DFT results

crystal & space group & method & average distance d$_{avg}$ from Hg to the 4 nearest atoms [Å] \\
\hline
ordered Ag$_{2}$Cd$_{0.5}$Hg$_{0.5}$SnS$_{2}$Se$_{2}$ & P1 & HSE06 & 2.640 \\
ordered Cd$_{0.25}$Hg$_{0.75}$Te & Amm2 & GGA-PBEsol & 2.831 \\
ordered Mg$_{0.25}$Zn$_{0.5}$Hg$_{0.25}$S$_{0.25}$Te$_{0.75}$ & Amm2 & GGA-PBEsol & 2.738 \\